Computed values

Within transition-state theory on r2SCAN+rVV10, the reaction O-[C2H6ClSi]* + MoO2Cl2 → O-MoO2Cl* + [C2H6ClSi]Cl at a full inhibitor layer of dichlorodimethylsilane (bound by SiMe2Cl2 + H* → SiC2H6Cl* + HCl; 3.6 per nm²) on amorphous Al2O3 with 7.2 OH per nm² (1.11 nm² cell, gas at 10 Pa) (remark: not checked against measurements; one patch of a glass that a learned potential made; the slab has a lower form; with estimated vibrations) is found to have a log10 of the net turnover frequency in s⁻¹ at 250 °C, neglecting competing reactions of -16.5, a log10 of the net turnover frequency in s⁻¹ at 400 °C, neglecting competing reactions of -12.9 and a log10 of the net turnover frequency in s⁻¹ at 550 °C, neglecting competing reactions of -10.5.